DFT-PBEsol gives Ni2TiIn in Fm-3m (r2SCAN structure) (remark: the lattice has imaginary phonons at 295 K in one or more functionals) a product ρλ of resistivity and mean free path (constant mean free path) of 10.4 ×10⁻¹⁶ Ω m². DFT-HSE06 predicts that Ti₅CuSb₃ in P6₃/mcm (r2SCAN structure) has a product ρλ of resistivity and mean free path (constant mean free path, along a) of 31.7 ×10⁻¹⁶ Ω m², a product ρλ of resistivity and mean free path (constant mean free path, along c) of 15.5 ×10⁻¹⁶ Ω m² and a product ρλ of resistivity and mean free path (constant mean free path, from the conductivity's mean over directions) of 23.5 ×10⁻¹⁶ Ω m². DFT-r2SCAN predicts that beta-LiPb (remark: not checked against measurements; the phonons aren't converged; the lattice has imaginary phonons at 295 K in one or more functionals) has a product ρλ of resistivity and mean free path (constant mean free path) of 8.35 ×10⁻¹⁶ Ω m². DFT-HSE06 gives Re₃As₇ in Im3̄m (r2SCAN structure) a product ρλ of resistivity and mean free path (constant mean free path) of 115 ×10⁻¹⁶ Ω m². r2SCAN + SOC gives B19 MoRh (r2SCAN structure, axes b < a < c) (remark: the lattice has imaginary phonons at 295 K in one or more functionals) a product ρλ of resistivity and mean free path (constant mean free path, along a) of 7.08 ×10⁻¹⁶ Ω m², a product ρλ of resistivity and mean free path (constant mean free path, along b) of 5.27 ×10⁻¹⁶ Ω m², a product ρλ of resistivity and mean free path (constant mean free path, along c) of 7.50 ×10⁻¹⁶ Ω m² and a product ρλ of resistivity and mean free path (constant mean free path, from the conductivity's mean over directions) of 6.46 ×10⁻¹⁶ Ω m². LAK predicts that tungsten diarsenide (WAs₂) in C2/m (r2SCAN structure, axes b < c < a) has a product ρλ of resistivity and mean free path (constant mean free path, from the conductivity's mean over directions) of 25.2 ×10⁻¹⁶ Ω m². r2SCAN + SOC predicts that BaPd4B in Pnma (r2SCAN structure, axes b < a < c) has a product ρλ of resistivity and mean free path (constant mean free path, along a) of 19.4 ×10⁻¹⁶ Ω m², a product ρλ of resistivity and mean free path (constant mean free path, along b) of 34.9 ×10⁻¹⁶ Ω m², a product ρλ of resistivity and mean free path (constant mean free path, along c) of 61.9 ×10⁻¹⁶ Ω m² and a product ρλ of resistivity and mean free path (constant mean free path, from the conductivity's mean over directions) of 31.1 ×10⁻¹⁶ Ω m². r2SCAN + SOC gives body-centered tetragonal indium metal (r2SCAN structure) a product ρλ of resistivity and mean free path (constant mean free path, along a) of 7.66 ×10⁻¹⁶ Ω m², a product ρλ of resistivity and mean free path (constant mean free path, along c) of 7.18 ×10⁻¹⁶ Ω m² and a product ρλ of resistivity and mean free path (constant mean free path, from the conductivity's mean over directions) of 7.49 ×10⁻¹⁶ Ω m². DFT-r2SCAN predicts that BaIrIn₂ in Cmcm (r2SCAN structure, axes a < c < b) has a product ρλ of resistivity and mean free path (constant mean free path, along a) of 16.7 ×10⁻¹⁶ Ω m², a product ρλ of resistivity and mean free path (constant mean free path, along b) of 35.6 ×10⁻¹⁶ Ω m², a product ρλ of resistivity and mean free path (constant mean free path, along c) of 18.3 ×10⁻¹⁶ Ω m² and a product ρλ of resistivity and mean free path (constant mean free path, from the conductivity's mean over directions) of 21.0 ×10⁻¹⁶ Ω m². DFT-HSE06 predicts that CsAgCl₃ in I4/mmm (r2SCAN structure) (remark: without dispersion, so weakly bound layers or chains may lie too far apart) has a product ρλ of resistivity and mean free path (constant mean free path, along a) of 57.9 ×10⁻¹⁶ Ω m², a product ρλ of resistivity and mean free path (constant mean free path, along c) of 157 ×10⁻¹⁶ Ω m² and a product ρλ of resistivity and mean free path (constant mean free path, from the conductivity's mean over directions) of 73.3 ×10⁻¹⁶ Ω m². DFT-r2SCAN predicts that Pt5Bi8I3 in C2/m (r2SCAN structure, axes b < c < a) (remark: without dispersion, so weakly bound layers or chains may lie too far apart) has a product ρλ of resistivity and mean free path (constant mean free path, from the conductivity's mean over directions) of 50.9 ×10⁻¹⁶ Ω m². LAK predicts that Nb5Ge3 in I4/mcm (r2SCAN structure) has a product ρλ of resistivity and mean free path (constant mean free path, along a) of 21.2 ×10⁻¹⁶ Ω m², a product ρλ of resistivity and mean free path (constant mean free path, along c) of 28.2 ×10⁻¹⁶ Ω m² and a product ρλ of resistivity and mean free path (constant mean free path, from the conductivity's mean over directions) of 23.1 ×10⁻¹⁶ Ω m². DFT-r2SCAN gives V₂GaC MAX phase (remark: not checked against measurements) a product ρλ of resistivity and mean free path (constant mean free path, along a) of 9.89 ×10⁻¹⁶ Ω m², a product ρλ of resistivity and mean free path (constant mean free path, along c) of 19.2 ×10⁻¹⁶ Ω m² and a product ρλ of resistivity and mean free path (constant mean free path, averaged over directions) of 11.8 ×10⁻¹⁶ Ω m². DFT-PBEsol predicts that Li₂AgAl in F4̄3m (remark: not checked against measurements) has a product ρλ of resistivity and mean free path (constant mean free path) of 8.77 ×10⁻¹⁶ Ω m². DFT-HSE06 predicts that LuAgSn in P6̄2m (r2SCAN structure) has a product ρλ of resistivity and mean free path (constant mean free path, along a) of 107 ×10⁻¹⁶ Ω m², a product ρλ of resistivity and mean free path (constant mean free path, along c) of 49.3 ×10⁻¹⁶ Ω m² and a product ρλ of resistivity and mean free path (constant mean free path, from the conductivity's mean over directions) of 76.9 ×10⁻¹⁶ Ω m². r2SCAN + SOC gives Os₂B₃ in P6₃/mmc (r2SCAN structure) a product ρλ of resistivity and mean free path (constant mean free path, along a) of 13.7 ×10⁻¹⁶ Ω m², a product ρλ of resistivity and mean free path (constant mean free path, along c) of 25.0 ×10⁻¹⁶ Ω m² and a product ρλ of resistivity and mean free path (constant mean free path, from the conductivity's mean over directions) of 16.1 ×10⁻¹⁶ Ω m². r2SCAN + SOC gives purple plague (AuAl₂) (remark: not checked against measurements) a product ρλ of resistivity and mean free path (constant mean free path) of 11.2 ×10⁻¹⁶ Ω m². DFT-HSE06 gives Ti8C5 in R-3m (r2SCAN structure) a product ρλ of resistivity and mean free path (constant mean free path, along a) of 33.4 ×10⁻¹⁶ Ω m², a product ρλ of resistivity and mean free path (constant mean free path, along c) of 39.2 ×10⁻¹⁶ Ω m² and a product ρλ of resistivity and mean free path (constant mean free path, from the conductivity's mean over directions) of 35.2 ×10⁻¹⁶ Ω m². DFT-r2SCAN predicts that La₂InSi₂ in Pbam (r2SCAN structure, axes c < a < b) has a product ρλ of resistivity and mean free path (constant mean free path, along a) of 66.3 ×10⁻¹⁶ Ω m², a product ρλ of resistivity and mean free path (constant mean free path, along b) of 47.4 ×10⁻¹⁶ Ω m², a product ρλ of resistivity and mean free path (constant mean free path, along c) of 18.1 ×10⁻¹⁶ Ω m² and a product ρλ of resistivity and mean free path (constant mean free path, from the conductivity's mean over directions) of 32.8 ×10⁻¹⁶ Ω m². r2SCAN + SOC gives rutile osmium(IV) oxide (r2SCAN structure) a product ρλ of resistivity and mean free path (constant mean free path, along a) of 22.3 ×10⁻¹⁶ Ω m², a product ρλ of resistivity and mean free path (constant mean free path, along c) of 22.4 ×10⁻¹⁶ Ω m² and a product ρλ of resistivity and mean free path (constant mean free path, from the conductivity's mean over directions) of 22.3 ×10⁻¹⁶ Ω m². DFT-PBEsol predicts that orthorhombic TNSe (r2SCAN structure, axes a < b < c) (remark: without dispersion, so weakly bound layers or chains may lie too far apart) has a product ρλ of resistivity and mean free path (constant mean free path, along a) of 38.4 ×10⁻¹⁶ Ω m², a product ρλ of resistivity and mean free path (constant mean free path, along b) of 764 ×10⁻¹⁶ Ω m², a product ρλ of resistivity and mean free path (constant mean free path, along c) of 360 ×10⁻¹⁶ Ω m² and a product ρλ of resistivity and mean free path (constant mean free path, from the conductivity's mean over directions) of 99.7 ×10⁻¹⁶ Ω m². r2SCAN + SOC gives LiLuSn in P63mc (r2SCAN structure) a product ρλ of resistivity and mean free path (constant mean free path, along a) of 49.9 ×10⁻¹⁶ Ω m², a product ρλ of resistivity and mean free path (constant mean free path, along c) of 63.1 ×10⁻¹⁶ Ω m² and a product ρλ of resistivity and mean free path (constant mean free path, from the conductivity's mean over directions) of 53.6 ×10⁻¹⁶ Ω m². LAK predicts that LaAuCd in P6̄2m (r2SCAN structure) has a product ρλ of resistivity and mean free path (constant mean free path, along a) of 19.2 ×10⁻¹⁶ Ω m², a product ρλ of resistivity and mean free path (constant mean free path, along c) of 11.4 ×10⁻¹⁶ Ω m² and a product ρλ of resistivity and mean free path (constant mean free path, from the conductivity's mean over directions) of 15.6 ×10⁻¹⁶ Ω m². LAK gives Pd₇Ga₃ in C2/m (r2SCAN structure, axes b < c < a) a product ρλ of resistivity and mean free path (constant mean free path, from the conductivity's mean over directions) of 18.4 ×10⁻¹⁶ Ω m².